[PBEsol] Hf2SnO6 [Immm, no. 71]: volume = 10.7 Å³ per atom
[PBE+D3(BJ)] Ag2CdGeO4 [P-3m1, no. 164]: formation energy per atom = -0.63 eV per atom
[revPBE] Co3PdNi2 [P3m1]: near-Fermi-level density of states (DOS, window half-width ≈ 0.2 eV) = 1.153 states/eV per atom, DOS spin polarization near E_F = -71.54 %, maximum spin magnetic moment on a single atom = 1.830 μB
[PBEsol] NaCrSe2 [R-3m, no. 166], +1.5% uniaxial strain along [1-100], other dimensions held (remark: doubtful): directional harmonic mean hole mass ⟨1/m_h*⟩⁻¹ = 2.719 m_e
[LDA] cubic perovskite PbTiO3: theoretical band gap = 1.57 eV
[rVV10] GeSb2S4 [R3m, no. 160], +0.5% uniaxial strain along [0001]: volume = 24.3 Å³ per atom
[MS2] HfTi7Si7Ge [Pm, no. 6], at 1.5 GPa: theoretical band gap = 0.00 eV
[PBE] TiSiC2 [P63mc, no. 186], -3% uniaxial strain along [1-100]: lowest Γ-point phonon frequency excluding acoustic modes (imaginary reported as negative) = 88.37 cm^-1